DFT results

AM05 gives Nb6Cu3Ag (space group Amm2, orthorhombic) (remark: doubtful: it includes the strain energy of another functional's geometry) a Nb3Cu2–Nb3Ag2 mixing energy (I4/mmm endmembers as reference) of 14.25 meV per atom.